First-principles data

When the reaction Ir(MeCp)(chd)* → Ir(MeCp)* + chd* on Ir(211) (chd: 1,3-cyclohexadiene) is calculated with r2SCAN+rVV10//rev-vdW-DF2 (remark: this method puts whole depositions too far uphill), the reaction energy with each species adsorbed separately is -1.60 eV.
We ran RPBE ΔSCF on r2SCAN+rVV10 geometries on a surface Rh atom (bonded to H and 9 Rh, and to Si of the adsorbate; 0.1 Å above the adsorbate-free surface's top heavy atom) beside reacted SiH2I2 (split into SiH (on Rh), H (on Rh) and 2 × I (on Rh)) on bare Rh(111) slab (at a coverage of 1.01/nm²) (remark: its lab check passed, but had no case like this; other products may be lower) and found that its Fermi-referenced Rh 3d5/2 XPS binding energy calibrated to a single measured peak is 307.05 eV and its Rh 3d5/2 binding energy shift relative to the substrate peak is -0.17 eV.